Simulation summary

[r2SCAN with spin–orbit coupling] FeRh5Zn4 [#123]: orbital moments (spins along c, Fe) = 0.059 μB, orbital moments (spins along a, Fe) = 0.056 μB
[r²SCAN] MgTaRhIr [I-4m2]: quadrupole coupling size (Ir) = 91.6 MHz, highest NQR line (Ir) = 45.8 MHz
[r2SCAN+rVV10 with HSE06 band edges] zirconium molybdate (ZrMo2O8) [#12], O self-interstitial (O(i)): transition level above valence band (+4/+3) = 0.47 eV, transition level above valence band (+3/+2) = 0.87 eV
[HSE06 with spin–orbit coupling] Ba2AlTe4 [#11]: undoped Seebeck coefficient (600 K) = 0 μV/K
[r²SCAN] Ba2Au2In [C2/c], 197Au Mössbauer spectrum: quadrupole splitting (Au) = 3.64 mm/s, field gradient Vzz (Au) = 34.0 ×10²¹ V/m², field gradient's asymmetry (Au) = 0.26
[r²SCAN] Cr2Pd6Au [#69]: field gradient Vzz (Au) = -8.81 ×10²¹ V/m², field gradient's asymmetry (Au) = 0.11
[r²SCAN] LaNiIrSnP [#129]: field gradient Vzz (Ir) = -16.5 ×10²¹ V/m², field gradient's asymmetry (Ir) = 0.00, quadrupole coupling size (Ir) = 326 MHz, highest NQR line (Ir) = 163 MHz
[r2SCAN+U] BaEuSn [#62]: Curie Weiss temperature = -66 K
[r2SCAN+rVV10] AuSn(10-11) grown on Pt2Ge3(100): work of separation = 1.89 J/m², contact potential = 0.05 eV
[r2SCAN+U] Ba3Mn2ScO9 [P63/mmc]: field gradient Vzz (Mn) = -0.26 ×10²¹ V/m², field gradient's asymmetry (Mn) = 0.00, quadrupole coupling size (Mn) = 2.05 MHz, highest NQR line (Mn) = 0.616 MHz
[r2SCAN with HSE06 band edges] Pb3ZrTi2O9 [#8], Al-on-Ti substitution (AlTi), site 2a at 0.31 0 0.82, in the growth that favours it most: formation energy with Fermi level in mid gap = 0.17 eV
[r2SCAN with spin–orbit coupling] Cr2FeIr [#47]: magnetic anisotropy constant = 12.4 MJ/m³, magnetic anisotropy energy = 1.4 meV per magnetic atom, magnetic anisotropy field = 46 T, magnetic hardness parameter = 5.77, bound on the energy product = 93 kJ/m³
[r²SCAN] amorphous Sc0.7Y0.3O1.5/GaN heterojunction (remark: a learned potential made the glass): insulator density = 4.107 g/cm³, insulator's optical permittivity = 4.063
[HSE06] Ag3FeF7 [Cmmm]: calculated band gap = 0.2 eV
[r2SCAN with spin–orbit coupling] V5Ge3 [#193]: magnetic anisotropy constant = 0.27 MJ/m³, magnetic anisotropy energy = 0.038 meV per magnetic atom
[r2SCAN+rVV10 shifted to the HSE06 gap] C16H10Cl2N2O4 [#14]: direct absorption at 589 nm = 7.1 per μm
[r²SCAN] NiAuF [#36], Au-197 Mossbauer data: quadrupole splitting (Au) = 3.73 mm/s, field gradient Vzz (Au) = 34.1 ×10²¹ V/m², field gradient's asymmetry (Au) = 0.45
[r2SCAN with HSE06 band edges] Sc2(SeO3)3 [P63/m], Gd on Sc's site, in the growth that favours it most: formation energy with Fermi level in mid gap = 0.54 eV
[r²SCAN] Ta2MnRh [#123]: spin wave stiffness = 747 meV Å², exchange stiffness = 12 pJ/m
[r2SCAN with spin–orbit coupling] FeCo8Ir2 [C2/m]: orbital moments (spins along [101], Fe) = 0.054 μB, orbital moments (spins along [101], Ir) = 0.090 μB, orbital moments (spins along [−0.08 0 1], Fe) = 0.058 μB, orbital moments (spins along [−0.08 0 1], Ir) = 0.112 μB
[r²SCAN] ZrAuSb2 [#38], Au-197 Mossbauer data: quadrupole splitting (Au) = -1.23 mm/s, field gradient Vzz (Au) = -10.7 ×10²¹ V/m², field gradient's asymmetry (Au) = 0.72
[r2SCAN+U] AcNiIrO6 [#149]: magnetic moment = 0.0 μB per atom
[r²SCAN] half-Heusler LuNiSb: electron polaron mass = 0.68 m_e
[r²SCAN] KAuP2 [C2/c], 197Au Mössbauer spectrum: quadrupole splitting (Au) = -7.73 mm/s, field gradient Vzz (Au) = -72.9 ×10²¹ V/m², field gradient's asymmetry (Au) = 0.01